Relaxed structures from a DFT study of the reaction O-H* + O-GeBr3* → (O)2GeBr2* + HBr (later ligand exchange; following O-H* + GeBr4 → O-GeBr3* + HBr; the grafted Ge is bonded to one O of the surface) on amorphous SiO2 with 4.1 OH per nm²

They can include metastable forms, forms that only their symmetry keeps from distorting, and reference structures, such as a clean host or a free molecule. Many lattices were held, and may come from another functional. Learned potentials proposed many of the starting structures, and made any amorphous part.

A slab (3 Br, 1 Ge, 11 H, 60 O and 29 Si atoms), relaxed in r2SCAN+rVV10 with the first 34 atoms held:
104
Lattice="12.0481 0 0 -0.1842 12.0409 0 0 0 25" pbc="T T F"
H 6.495 8.504 6
H 1.397 2.37 6.221
H 5.891 4.253 6.189
H 11.44 11.547 6.235
O 0.269 11.591 6.618
O 0.771 2.226 6.933
O 8.161 3.645 7.092
H 10.633 4.226 7.212
Si 6.606 3.958 7.436
Si 6.571 8.685 7.449
Si 0.771 0.764 7.654
O 7.192 10.182 7.744
H 2.94 4.14 7.884
Si 9.444 3.98 8.027
O 5.941 2.668 8.148
O 7.549 7.546 8.092
O 5.076 8.57 8.086
O 2.237 0.405 8.21
O 6.488 5.182 8.481
O 9.145 0.083 8.704
O 11.695 0.874 8.784
O 9.067 5.368 8.81
O 3.884 10.753 8.875
O 9.703 2.679 8.951
Si 7.654 6.183 8.968
Si 7.948 10.878 9.001
Si 3.326 0.06 9.347
Si 10.2 1.178 9.301
Si 4.285 9.267 9.312
O 8.806 9.659 9.647
O 2.968 8.441 9.835
O 6.863 11.426 10.101
O 5.329 9.28 10.562
O 2.308 11.819 10.685
Si 3.024 4.3 9.328
O 3.029 5.897 9.45
O 4.471 1.163 9.659
Si 5.363 2.513 9.665
O 4.392 3.75 9.992
O 1.818 3.597 10.155
O 7.312 6.426 10.531
Si 2.853 7.018 10.57
O 6.532 2.603 10.801
O 10.339 1.093 10.904
Si 9.198 9.469 11.217
O 1.408 6.771 11.263
O 11.736 3.28 11.526
O 10.672 10.014 11.516
O 4.136 7.027 11.577
O 9.039 3.181 11.746
Si 1.305 3.319 11.669
O 9.001 7.956 11.713
Si 7.102 11.482 11.702
Si 10.456 2.376 11.9
Si 4.961 8.399 11.914
Si 7.616 2.433 11.993
Si 7.655 7.076 11.964
Si 2.005 0.283 12.143
O 7.948 0.852 12.087
O 8.17 10.351 12.108
O 1.955 1.92 12.22
O 0.321 11.805 12.381
O 6.409 7.994 12.498
O 1.696 4.576 12.649
Si 1.168 6.129 12.743
O 5.844 11.285 12.697
Si 11.403 10.605 12.834
O 3.969 9.254 12.857
O 7.942 6.015 13.136
O 11.707 6.155 13.333
O 2.759 11.618 13.267
O 10.712 1.869 13.4
O 0.196 9.352 13.405
O 7.141 2.79 13.506
O 1.953 7.202 13.693
O 10.32 11.277 13.874
Si 3.356 10.27 13.962
H 7.964 10.243 14.316
Si 5.954 11.221 14.343
Si 1.147 8.458 14.379
Si 10.335 0.746 14.496
Si 8.274 6.348 14.71
O 9.7 7.133 14.74
Si 7.378 1.857 14.828
O 7.138 10.216 14.819
O 6.28 0.687 14.882
O 8.818 1.131 14.95
Si 11.206 6.559 14.859
O 2.272 9.497 14.889
O 4.566 10.682 14.939
H 6.999 8.152 15.201
Br 3.891 3.291 15.293
O 7.113 7.214 15.411
O 0.143 7.74 15.427
O 8.55 4.975 15.52
O 11.345 0.793 15.752
H 7.862 4.343 15.791
O 11.284 5.276 15.836
H 10.406 4.888 15.989
O 7.071 2.817 16.116
H 11.504 1.632 16.191
Ge 5.48 3.015 16.902
Br 5.727 4.897 18.13
Br 5.065 1.194 18.183

A slab (3 Br, 1 Ge, 11 H, 60 O and 29 Si atoms), relaxed in r2SCAN+rVV10 with the first 34 atoms held:
104
Lattice="12.0481 0 0 -0.1842 12.0409 0 0 0 25" pbc="T T F"
H 6.495 8.504 6
H 1.397 2.37 6.221
H 5.891 4.253 6.189
H 11.44 11.547 6.236
O 0.269 11.591 6.618
O 0.771 2.226 6.933
O 8.161 3.645 7.092
H 10.633 4.226 7.212
Si 6.606 3.958 7.436
Si 6.571 8.685 7.449
Si 0.771 0.764 7.654
O 7.192 10.182 7.744
H 2.94 4.14 7.884
Si 9.444 3.98 8.027
O 5.941 2.668 8.148
O 7.549 7.546 8.092
O 5.076 8.57 8.086
O 2.237 0.405 8.21
O 6.488 5.182 8.481
O 9.145 0.083 8.704
O 11.695 0.874 8.784
O 9.067 5.368 8.81
O 3.884 10.753 8.875
O 9.703 2.679 8.951
Si 7.654 6.183 8.968
Si 7.948 10.878 9.001
Si 3.326 0.06 9.347
Si 10.2 1.178 9.301
Si 4.285 9.267 9.312
O 8.806 9.659 9.647
O 2.968 8.441 9.835
O 6.863 11.426 10.101
O 5.329 9.28 10.562
O 2.308 11.819 10.685
Si 3.01 4.295 9.331
O 3.001 5.891 9.459
O 4.474 1.164 9.662
Si 5.362 2.518 9.67
O 4.385 3.752 9.989
O 1.808 3.58 10.156
O 7.313 6.422 10.532
Si 2.847 7.019 10.575
O 6.522 2.624 10.823
O 10.331 1.081 10.904
Si 9.208 9.469 11.211
O 1.408 6.788 11.286
O 10.698 9.982 11.484
O 11.733 3.255 11.554
O 4.14 7.024 11.571
Si 1.303 3.307 11.676
O 9 7.959 11.709
Si 7.107 11.478 11.703
O 9.045 3.172 11.766
Si 10.454 2.348 11.917
Si 4.958 8.399 11.91
Si 7.612 2.44 12.01
Si 7.652 7.084 11.961
Si 2.014 0.279 12.145
O 7.931 0.859 12.086
O 8.199 10.369 12.103
O 1.96 1.912 12.225
O 0.333 11.786 12.37
O 6.409 8.006 12.49
O 1.693 4.571 12.642
O 5.856 11.275 12.706
Si 1.173 6.12 12.756
Si 11.443 10.556 12.798
O 3.961 9.249 12.851
O 7.933 6.039 13.15
O 11.71 6.159 13.344
O 0.258 9.308 13.343
O 2.767 11.616 13.271
O 10.7 1.808 13.409
O 7.174 2.786 13.546
O 1.975 7.165 13.724
O 10.365 11.196 13.856
Si 3.36 10.264 13.962
Si 1.172 8.44 14.375
H 8.012 10.344 14.429
Si 5.952 11.236 14.353
Si 10.345 0.654 14.482
Si 8.252 6.442 14.712
O 9.701 7.183 14.733
Si 7.416 1.803 14.828
O 7.146 10.249 14.848
O 6.245 0.709 14.889
O 8.8 0.959 14.892
Si 11.196 6.584 14.859
O 2.281 9.49 14.894
O 4.574 10.666 14.939
H 7.032 8.304 15.148
O 7.11 7.363 15.365
O 0.142 7.761 15.423
O 8.465 5.099 15.588
H 7.789 4.409 15.665
O 11.312 0.707 15.768
O 11.256 5.313 15.851
H 10.382 4.926 16.021
O 7.3 2.763 16.141
H 11.209 1.434 16.392
Ge 7.709 2.452 17.832
Br 9.917 2.973 18.125
Br 7.334 0.272 18.315
Br 6.424 3.868 19.032

A slab (3 Br, 1 Ge, 11 H, 60 O and 29 Si atoms), relaxed in r2SCAN+rVV10 with the first 34 atoms held:
104
Lattice="12.0481 0 0 -0.1842 12.0409 0 0 0 25" pbc="T T F"
H 6.495 8.504 6
H 1.397 2.37 6.221
H 5.891 4.253 6.189
H 11.44 11.547 6.236
O 0.269 11.59 6.618
O 0.771 2.226 6.933
O 8.161 3.645 7.092
H 10.634 4.226 7.212
Si 6.606 3.958 7.436
Si 6.571 8.685 7.449
Si 0.771 0.764 7.654
O 7.192 10.182 7.744
H 2.94 4.14 7.884
Si 9.444 3.98 8.027
O 5.941 2.668 8.148
O 7.549 7.546 8.092
O 5.076 8.57 8.086
O 2.237 0.405 8.21
O 6.488 5.182 8.481
O 9.145 0.083 8.704
O 11.695 0.874 8.784
O 9.067 5.368 8.81
O 3.884 10.753 8.875
O 9.703 2.679 8.951
Si 7.654 6.183 8.968
Si 7.948 10.878 9
Si 3.326 0.06 9.346
Si 10.2 1.178 9.301
Si 4.285 9.267 9.312
O 8.806 9.659 9.647
O 2.968 8.441 9.835
O 6.863 11.426 10.101
O 5.329 9.28 10.562
O 2.308 11.819 10.685
Si 3.009 4.289 9.331
O 2.984 5.885 9.475
O 4.472 1.165 9.662
Si 5.366 2.517 9.672
O 4.383 3.75 9.99
O 1.804 3.567 10.147
O 7.318 6.418 10.536
Si 2.844 7.024 10.58
O 6.531 2.626 10.813
O 10.353 1.088 10.903
Si 9.203 9.469 11.211
O 1.402 6.812 11.299
O 10.698 9.977 11.478
O 11.732 3.268 11.567
O 4.133 7.028 11.579
Si 1.3 3.304 11.668
O 9.002 7.956 11.713
Si 7.113 11.487 11.705
O 9.05 3.175 11.78
Si 10.455 2.348 11.927
Si 4.958 8.402 11.911
O 7.965 0.86 12.041
Si 7.614 2.434 12.012
Si 7.652 7.085 11.962
Si 2.016 0.281 12.144
O 8.19 10.361 12.101
O 1.958 1.916 12.23
O 0.34 11.78 12.37
O 6.406 8.002 12.49
O 1.706 4.578 12.622
O 5.869 11.315 12.725
Si 1.185 6.12 12.757
O 3.962 9.258 12.846
Si 11.438 10.56 12.791
O 7.933 6.052 13.169
O 0.254 9.304 13.336
O 2.775 11.63 13.272
O 10.724 1.805 13.417
O 11.72 6.13 13.37
O 7.142 2.765 13.526
O 1.971 7.161 13.743
O 10.359 11.192 13.844
Si 3.379 10.282 13.958
Si 1.187 8.462 14.366
Si 5.964 11.279 14.378
Si 10.311 0.65 14.475
H 8.04 10.438 14.534
Si 8.23 6.48 14.721
O 9.703 7.192 14.738
O 8.76 0.938 14.822
Si 11.201 6.636 14.841
O 6.236 0.733 14.945
Si 7.399 1.852 14.874
O 2.292 9.506 14.888
O 7.147 10.267 14.86
O 4.586 10.673 14.939
H 7.04 8.374 15.123
O 7.112 7.433 15.355
O 0.148 7.79 15.425
O 8.327 5.133 15.634
O 11.254 0.673 15.782
Br 1.731 3.374 15.857
O 11.156 5.369 15.875
H 9.217 4.968 15.978
H 7.532 3.708 16.06
O 7.334 2.758 16.186
H 11.122 1.358 16.447
Ge 0.185 4.559 17.006
Br 10.783 3.185 18.121
Br 1.129 6.051 18.417

A slab (3 Br, 1 Ge, 11 H, 60 O and 29 Si atoms), relaxed in r2SCAN+rVV10 with the first 34 atoms held:
104
Lattice="12.0481 0 0 -0.1842 12.0409 0 0 0 25" pbc="T T F"
H 6.495 8.504 6
H 1.397 2.37 6.221
H 5.891 4.253 6.189
H 11.44 11.547 6.235
O 0.269 11.591 6.618
O 0.771 2.226 6.933
O 8.161 3.645 7.092
H 10.633 4.226 7.212
Si 6.606 3.958 7.436
Si 6.571 8.685 7.449
Si 0.771 0.764 7.654
O 7.192 10.182 7.744
H 2.94 4.14 7.884
Si 9.444 3.98 8.027
O 5.941 2.668 8.148
O 7.549 7.546 8.092
O 5.076 8.57 8.086
O 2.237 0.405 8.21
O 6.488 5.182 8.481
O 9.145 0.083 8.704
O 11.695 0.874 8.784
O 9.067 5.368 8.81
O 3.884 10.753 8.875
O 9.703 2.679 8.951
Si 7.654 6.183 8.968
Si 7.948 10.878 9.001
Si 3.326 0.06 9.347
Si 10.2 1.178 9.301
Si 4.285 9.267 9.312
O 8.806 9.659 9.647
O 2.968 8.441 9.835
O 6.863 11.426 10.101
O 5.329 9.28 10.562
O 2.308 11.819 10.685
Si 3.008 4.288 9.332
O 2.98 5.883 9.476
O 4.471 1.166 9.661
Si 5.367 2.518 9.671
O 4.384 3.751 9.989
O 1.805 3.563 10.147
O 7.318 6.418 10.536
Si 2.843 7.024 10.58
O 6.532 2.625 10.811
O 10.352 1.088 10.903
Si 9.203 9.469 11.212
O 1.402 6.813 11.303
O 10.698 9.976 11.481
O 11.732 3.267 11.567
O 4.133 7.028 11.578
Si 1.301 3.302 11.668
O 9.002 7.956 11.713
Si 7.113 11.487 11.704
O 9.051 3.174 11.781
Si 10.456 2.347 11.928
Si 4.958 8.402 11.91
O 7.965 0.86 12.042
Si 7.613 2.434 12.012
Si 7.652 7.085 11.963
Si 2.017 0.28 12.145
O 8.189 10.361 12.101
O 1.957 1.914 12.232
O 0.341 11.777 12.371
O 6.406 8.002 12.489
O 1.708 4.578 12.621
O 5.868 11.314 12.724
Si 1.188 6.119 12.759
O 3.961 9.257 12.846
Si 11.438 10.558 12.794
O 7.934 6.052 13.17
O 0.252 9.302 13.34
O 2.776 11.63 13.273
O 10.726 1.802 13.417
O 11.724 6.126 13.376
O 7.138 2.765 13.524
O 1.974 7.16 13.745
O 10.358 11.192 13.845
Si 3.38 10.281 13.959
Si 1.188 8.461 14.369
Si 5.965 11.278 14.376
Si 10.308 0.65 14.476
H 8.036 10.425 14.503
Si 8.232 6.481 14.722
O 9.706 7.191 14.739
O 8.759 0.944 14.822
Si 11.203 6.634 14.846
O 6.236 0.732 14.943
Si 7.396 1.854 14.873
O 2.293 9.506 14.888
O 7.151 10.267 14.855
O 4.588 10.671 14.938
H 7.046 8.378 15.125
O 7.117 7.437 15.356
O 0.151 7.788 15.429
O 8.328 5.134 15.633
O 11.249 0.673 15.785
Br 1.718 3.365 15.853
O 11.156 5.372 15.885
H 9.216 4.972 15.985
H 7.528 3.71 16.059
O 7.326 2.761 16.184
H 11.113 1.356 16.451
Ge 0.187 4.559 17.012
Br 10.784 3.189 18.134
Br 1.149 6.048 18.414

A slab (3 Br, 1 Ge, 11 H, 60 O and 29 Si atoms), relaxed in r2SCAN+rVV10 with the first 34 atoms held:
104
Lattice="12.0481 0 0 -0.1842 12.0409 0 0 0 25" pbc="T T F"
H 6.495 8.504 6
H 1.397 2.37 6.221
H 5.891 4.253 6.189
H 11.44 11.547 6.235
O 0.269 11.591 6.618
O 0.771 2.226 6.933
O 8.161 3.645 7.092
H 10.633 4.226 7.212
Si 6.606 3.958 7.436
Si 6.571 8.685 7.449
Si 0.771 0.764 7.654
O 7.192 10.182 7.744
H 2.94 4.14 7.884
Si 9.444 3.98 8.027
O 5.941 2.668 8.148
O 7.549 7.546 8.092
O 5.076 8.57 8.086
O 2.237 0.405 8.21
O 6.488 5.182 8.481
O 9.145 0.083 8.704
O 11.695 0.874 8.784
O 9.067 5.368 8.81
O 3.884 10.753 8.875
O 9.703 2.679 8.951
Si 7.654 6.183 8.968
Si 7.948 10.878 9.001
Si 3.326 0.06 9.347
Si 10.2 1.178 9.301
Si 4.285 9.267 9.312
O 8.806 9.659 9.647
O 2.968 8.441 9.835
O 6.863 11.426 10.101
O 5.329 9.28 10.562
O 2.308 11.819 10.685
Si 3.014 4.296 9.33
O 3.009 5.892 9.457
O 4.473 1.164 9.66
Si 5.364 2.516 9.67
O 4.387 3.75 9.99
O 1.809 3.589 10.156
O 7.321 6.424 10.534
Si 2.853 7.019 10.574
O 6.524 2.614 10.819
O 10.335 1.087 10.904
Si 9.205 9.468 11.211
O 1.412 6.786 11.284
O 10.692 9.995 11.481
O 11.732 3.263 11.55
O 4.141 7.024 11.573
Si 1.301 3.308 11.673
O 9.006 7.958 11.716
Si 7.108 11.48 11.702
O 9.039 3.174 11.767
Si 10.451 2.356 11.915
Si 4.963 8.398 11.91
Si 7.61 2.434 12.012
Si 7.658 7.08 11.968
Si 2.014 0.282 12.144
O 7.944 0.854 12.084
O 8.19 10.362 12.103
O 1.961 1.916 12.221
O 0.33 11.798 12.369
O 6.412 8.003 12.49
O 1.693 4.571 12.646
O 5.854 11.283 12.705
Si 1.176 6.119 12.751
O 3.96 9.248 12.847
Si 11.433 10.574 12.794
O 7.94 6.035 13.157
O 11.703 6.143 13.332
O 0.251 9.323 13.332
O 2.769 11.62 13.269
O 10.703 1.82 13.407
O 7.153 2.773 13.538
O 1.956 7.171 13.727
O 10.352 11.211 13.851
Si 3.367 10.269 13.957
Si 1.166 8.461 14.365
H 8.015 10.334 14.392
Si 5.962 11.235 14.351
Si 10.344 0.672 14.483
Si 8.239 6.409 14.734
Si 7.411 1.82 14.842
Si 11.205 6.596 14.83
O 9.703 7.141 14.761
O 7.159 10.244 14.831
O 6.263 0.697 14.905
O 8.81 0.994 14.918
O 2.281 9.499 14.887
O 4.582 10.663 14.934
H 7.054 8.315 15.126
O 7.12 7.378 15.361
O 0.119 7.794 15.409
O 8.434 5.091 15.619
O 11.34 0.709 15.749
H 7.777 4.384 15.742
O 11.38 5.294 15.796
O 7.237 2.809 16.12
H 11.334 1.493 16.309
H 7.699 2.583 16.933
Ge 11.223 5.155 17.526
Br 10.29 3.099 17.989
Br 1.27 5.151 18.403
Br 9.964 6.811 18.426

A slab (3 Br, 1 Ge, 11 H, 60 O and 29 Si atoms), relaxed in r2SCAN+rVV10 with the first 34 atoms held:
104
Lattice="12.0481 0 0 -0.1842 12.0409 0 0 0 25" pbc="T T F"
H 6.495 8.504 6
H 1.397 2.37 6.221
H 5.891 4.253 6.189
H 11.44 11.547 6.236
O 0.269 11.591 6.618
O 0.771 2.226 6.933
O 8.161 3.645 7.092
H 10.633 4.226 7.212
Si 6.606 3.958 7.436
Si 6.571 8.685 7.449
Si 0.771 0.764 7.654
O 7.192 10.182 7.744
H 2.94 4.14 7.884
Si 9.444 3.98 8.027
O 5.941 2.668 8.148
O 7.549 7.546 8.092
O 5.076 8.57 8.086
O 2.237 0.405 8.21
O 6.488 5.182 8.481
O 9.145 0.083 8.704
O 11.695 0.874 8.784
O 9.067 5.368 8.81
O 3.884 10.753 8.875
O 9.703 2.679 8.951
Si 7.654 6.183 8.968
Si 7.948 10.878 9.001
Si 3.326 0.06 9.347
Si 10.2 1.178 9.301
Si 4.285 9.267 9.312
O 8.806 9.659 9.647
O 2.968 8.441 9.835
O 6.863 11.426 10.101
O 5.329 9.28 10.562
O 2.308 11.819 10.685
Si 3.017 4.3 9.331
O 3.008 5.896 9.464
O 4.47 1.165 9.659
Si 5.362 2.516 9.664
O 4.389 3.753 9.988
O 1.811 3.6 10.158
O 7.329 6.405 10.544
Si 2.846 7.023 10.58
O 6.54 2.614 10.787
O 10.355 1.096 10.902
Si 9.199 9.471 11.215
O 1.404 6.792 11.293
O 11.738 3.285 11.549
O 10.682 10.004 11.495
O 4.131 7.031 11.583
O 9.052 3.189 11.744
Si 1.306 3.322 11.676
O 9.004 7.955 11.715
Si 7.113 11.492 11.702
Si 10.461 2.371 11.908
Si 4.961 8.403 11.913
O 7.975 0.862 12.047
Si 7.624 2.438 11.978
Si 7.659 7.077 11.971
Si 2.015 0.292 12.142
O 8.175 10.355 12.103
O 1.963 1.927 12.217
O 0.332 11.809 12.376
O 6.408 7.99 12.489
O 1.697 4.584 12.653
O 5.866 11.331 12.719
Si 1.184 6.133 12.769
O 3.976 9.268 12.85
Si 11.419 10.599 12.807
O 7.945 6.055 13.198
O 2.781 11.64 13.263
O 10.711 1.85 13.405
O 11.723 6.145 13.389
O 0.236 9.348 13.355
O 7.135 2.793 13.48
O 1.965 7.204 13.724
O 10.33 11.248 13.848
Si 3.385 10.296 13.956
Si 1.181 8.495 14.369
Si 5.968 11.29 14.369
Si 10.307 0.711 14.48
H 8.046 10.437 14.476
Si 8.251 6.53 14.733
O 9.71 7.268 14.723
Si 7.368 1.893 14.832
O 6.24 0.75 14.926
O 8.769 1.051 14.868
Si 11.206 6.669 14.856
O 2.295 9.531 14.884
O 7.166 10.297 14.851
O 4.595 10.687 14.936
H 7.062 8.417 15.164
O 7.126 7.468 15.368
O 0.152 7.826 15.429
O 8.416 5.205 15.706
O 11.282 0.738 15.763
H 7.443 3.801 15.935
O 11.172 5.425 15.908
O 7.17 2.875 16.091
H 11.246 1.508 16.34
Ge 9.747 5.16 16.902
H 6.48 3.076 17.847
Br 9.961 3.136 17.875
Br 9.462 6.793 18.43
Br 6.169 3.628 19.138

A slab (2 Br, 1 Ge, 10 H, 60 O and 29 Si atoms), relaxed in r2SCAN+rVV10 with the first 34 atoms held:
102
Lattice="12.0481 0 0 -0.1842 12.0409 0 0 0 25" pbc="T T F"
H 6.495 8.504 6
H 1.397 2.37 6.221
H 5.891 4.253 6.189
H 11.44 11.547 6.235
O 0.269 11.591 6.618
O 0.771 2.226 6.933
O 8.161 3.645 7.092
H 10.633 4.226 7.212
Si 6.606 3.958 7.436
Si 6.571 8.685 7.449
Si 0.771 0.764 7.654
O 7.192 10.182 7.744
H 2.94 4.14 7.884
Si 9.444 3.98 8.027
O 5.941 2.668 8.148
O 7.549 7.546 8.092
O 5.076 8.57 8.086
O 2.237 0.405 8.21
O 6.488 5.182 8.481
O 9.145 0.083 8.704
O 11.695 0.874 8.784
O 9.067 5.368 8.81
O 3.884 10.753 8.875
O 9.703 2.679 8.951
Si 7.654 6.183 8.968
Si 7.948 10.878 9.001
Si 3.326 0.06 9.347
Si 10.2 1.178 9.301
Si 4.285 9.267 9.312
O 8.806 9.659 9.647
O 2.968 8.441 9.835
O 6.863 11.426 10.101
O 5.329 9.28 10.562
O 2.308 11.819 10.685
Si 3.016 4.299 9.332
O 3.005 5.895 9.465
O 4.47 1.165 9.66
Si 5.365 2.516 9.666
O 4.387 3.751 9.989
O 1.809 3.6 10.161
O 7.329 6.408 10.543
Si 2.845 7.023 10.58
O 6.541 2.615 10.791
O 10.354 1.092 10.902
Si 9.198 9.47 11.214
O 1.405 6.796 11.297
O 10.683 10.005 11.486
O 11.736 3.278 11.556
O 4.132 7.03 11.582
Si 1.304 3.324 11.679
O 9.004 7.956 11.717
Si 7.111 11.491 11.703
O 9.052 3.18 11.763
Si 10.461 2.36 11.918
Si 4.961 8.402 11.912
O 7.97 0.86 12.049
Si 7.619 2.436 11.992
Si 7.659 7.076 11.972
Si 2.018 0.297 12.139
O 8.179 10.357 12.105
O 1.965 1.929 12.221
O 0.335 11.813 12.377
O 6.409 7.993 12.489
O 1.693 4.586 12.656
O 5.863 11.318 12.716
Si 1.181 6.135 12.771
O 3.969 9.265 12.847
Si 11.423 10.596 12.793
O 7.943 6.054 13.195
O 0.25 9.349 13.335
O 2.777 11.643 13.267
O 10.728 1.826 13.408
O 11.72 6.16 13.387
O 7.124 2.788 13.489
O 1.969 7.201 13.729
O 10.349 11.236 13.857
Si 3.386 10.295 13.951
Si 1.182 8.495 14.359
H 8.032 10.403 14.439
Si 5.968 11.286 14.367
Si 10.293 0.705 14.489
Si 8.249 6.525 14.733
O 9.701 7.279 14.712
O 7.163 10.283 14.844
O 6.24 0.741 14.922
O 8.761 1.045 14.859
Si 7.36 1.899 14.854
Si 11.197 6.681 14.854
O 2.287 9.54 14.883
O 4.593 10.683 14.935
H 7.051 8.406 15.157
O 7.114 7.458 15.365
O 0.143 7.846 15.421
O 8.42 5.206 15.702
O 11.16 0.827 15.846
H 11.984 0.343 15.922
O 11.174 5.445 15.909
H 7.406 3.776 16.001
O 7.153 2.846 16.123
Ge 9.749 5.149 16.899
Br 9.943 3.145 17.865
Br 9.458 6.822 18.401

A slab (2 Br, 1 Ge, 10 H, 60 O and 29 Si atoms), relaxed in r2SCAN+rVV10 with the first 34 atoms held:
102
Lattice="12.0481 0 0 -0.1842 12.0409 0 0 0 25" pbc="T T F"
H 6.495 8.504 6
H 1.397 2.37 6.221
H 5.891 4.253 6.189
H 11.44 11.547 6.235
O 0.269 11.591 6.618
O 0.771 2.226 6.933
O 8.161 3.645 7.092
H 10.633 4.226 7.212
Si 6.606 3.958 7.436
Si 6.571 8.685 7.449
Si 0.771 0.764 7.654
O 7.192 10.182 7.744
H 2.94 4.14 7.884
Si 9.444 3.98 8.027
O 5.941 2.668 8.148
O 7.549 7.546 8.092
O 5.076 8.57 8.086
O 2.237 0.405 8.21
O 6.488 5.182 8.481
O 9.145 0.083 8.704
O 11.695 0.874 8.784
O 9.067 5.368 8.81
O 3.884 10.753 8.875
O 9.703 2.679 8.951
Si 7.654 6.183 8.968
Si 7.948 10.878 9.001
Si 3.326 0.06 9.347
Si 10.2 1.178 9.301
Si 4.285 9.267 9.312
O 8.806 9.659 9.647
O 2.968 8.441 9.835
O 6.863 11.426 10.101
O 5.329 9.28 10.562
O 2.308 11.819 10.685
Si 3.011 4.297 9.331
O 2.99 5.893 9.467
O 4.471 1.166 9.661
Si 5.365 2.519 9.672
O 4.386 3.755 9.987
O 1.808 3.587 10.158
O 7.317 6.418 10.534
Si 2.842 7.023 10.582
O 6.521 2.621 10.825
O 10.339 1.09 10.904
Si 9.207 9.47 11.211
O 1.406 6.796 11.306
O 10.695 9.991 11.484
O 11.731 3.273 11.551
O 4.136 7.025 11.576
Si 1.3 3.314 11.676
O 9.002 7.958 11.71
Si 7.111 11.484 11.701
O 9.039 3.179 11.763
Si 10.45 2.362 11.913
Si 4.959 8.4 11.91
Si 7.608 2.441 12.022
Si 7.655 7.082 11.961
Si 2.017 0.287 12.144
O 7.94 0.86 12.079
O 8.195 10.366 12.101
O 1.959 1.921 12.223
O 0.336 11.799 12.375
O 6.408 7.997 12.49
O 1.695 4.575 12.651
O 5.86 11.273 12.702
Si 1.184 6.124 12.777
O 3.958 9.252 12.844
Si 11.431 10.581 12.798
O 7.945 6.036 13.156
O 0.251 9.33 13.339
O 2.782 11.633 13.266
O 10.708 1.829 13.405
O 11.725 6.132 13.399
O 7.162 2.791 13.545
O 1.968 7.186 13.74
O 10.341 11.22 13.844
Si 3.378 10.281 13.953
Si 5.973 11.234 14.349
Si 1.179 8.481 14.37
H 8.031 10.343 14.406
Si 10.326 0.683 14.478
Si 8.256 6.469 14.701
O 9.701 7.251 14.702
O 7.169 10.24 14.833
O 6.261 0.695 14.893
O 8.795 1.019 14.897
Si 7.387 1.851 14.866
Si 11.196 6.66 14.861
O 2.289 9.523 14.889
O 4.596 10.656 14.932
H 7.056 8.334 15.159
O 7.12 7.386 15.36
O 0.14 7.826 15.428
O 8.452 5.119 15.597
O 11.329 0.709 15.74
O 11.18 5.432 15.934
O 7.175 2.778 16.167
H 11.323 1.497 16.295
Ge 9.704 5.071 16.824
H 6.933 2.312 16.971
Br 10.005 3.053 17.819
Br 9.317 6.625 18.429

A slab (2 Br, 1 Ge, 10 H, 60 O and 29 Si atoms), relaxed in r2SCAN+rVV10 with the first 34 atoms held:
102
Lattice="12.0481 0 0 -0.1842 12.0409 0 0 0 25" pbc="T T F"
H 6.495 8.504 6
H 1.397 2.37 6.221
H 5.891 4.253 6.189
H 11.44 11.547 6.236
O 0.269 11.59 6.618
O 0.771 2.226 6.933
O 8.161 3.645 7.092
H 10.634 4.226 7.212
Si 6.606 3.958 7.436
Si 6.571 8.685 7.449
Si 0.771 0.764 7.654
O 7.192 10.182 7.744
H 2.94 4.14 7.884
Si 9.444 3.98 8.027
O 5.941 2.668 8.148
O 7.549 7.546 8.092
O 5.076 8.57 8.086
O 2.237 0.405 8.21
O 6.488 5.182 8.481
O 9.145 0.083 8.704
O 11.695 0.874 8.784
O 9.067 5.368 8.81
O 3.884 10.753 8.875
O 9.703 2.679 8.951
Si 7.654 6.183 8.968
Si 7.948 10.878 9
Si 3.326 0.06 9.346
Si 10.2 1.178 9.301
Si 4.285 9.267 9.312
O 8.806 9.659 9.647
O 2.968 8.441 9.835
O 6.863 11.426 10.101
O 5.329 9.28 10.562
O 2.308 11.819 10.685
Si 3.016 4.299 9.33
O 3.008 5.896 9.462
O 4.471 1.165 9.659
Si 5.363 2.516 9.666
O 4.386 3.751 9.99
O 1.809 3.6 10.158
O 7.328 6.408 10.543
Si 2.847 7.022 10.577
O 6.536 2.615 10.795
O 10.352 1.095 10.903
Si 9.199 9.472 11.215
O 1.405 6.793 11.289
O 11.734 3.284 11.548
O 10.684 10.002 11.495
O 4.132 7.029 11.582
O 9.046 3.186 11.75
Si 1.302 3.322 11.675
O 9.003 7.957 11.716
Si 7.111 11.49 11.703
Si 10.456 2.369 11.909
Si 4.959 8.403 11.912
Si 7.618 2.437 11.991
Si 7.657 7.08 11.969
Si 2.014 0.292 12.142
O 7.967 0.861 12.052
O 8.178 10.356 12.102
O 1.96 1.927 12.217
O 0.331 11.808 12.375
O 6.406 7.992 12.49
O 1.692 4.584 12.653
O 5.864 11.315 12.716
Si 1.182 6.133 12.762
O 3.969 9.264 12.848
Si 11.42 10.598 12.806
O 7.941 6.056 13.194
O 2.777 11.638 13.264
O 10.712 1.847 13.405
O 11.717 6.152 13.374
O 0.238 9.347 13.353
O 7.135 2.792 13.494
O 1.963 7.199 13.723
O 10.334 11.244 13.853
Si 3.383 10.293 13.955
Si 1.181 8.493 14.366
Si 5.968 11.282 14.366
Si 10.307 0.71 14.481
H 8.047 10.435 14.494
Si 8.245 6.529 14.728
O 9.705 7.266 14.72
Si 11.202 6.669 14.842
O 6.244 0.739 14.918
O 8.77 1.043 14.87
Si 7.368 1.892 14.852
O 2.295 9.527 14.886
O 7.162 10.282 14.851
O 4.594 10.68 14.935
H 7.052 8.412 15.153
O 7.121 7.466 15.37
O 0.149 7.822 15.425
O 8.407 5.206 15.7
O 11.289 0.742 15.76
O 11.174 5.417 15.887
H 7.384 3.772 15.992
O 7.167 2.836 16.128
H 11.263 1.521 16.325
Ge 9.747 5.153 16.874
Br 9.942 3.139 17.873
Br 9.477 6.788 18.413
